DFT results

crystal	space group	case	method	calculated VBM–CBM gap [eV]
InAl2B3N6	P-6m2	-	rVV10	0.00
ordered In0.5Al1.5O3	Cm	biaxial ε_∥ = -1.6%, (001) plane	DFT (r2SCAN)	4.15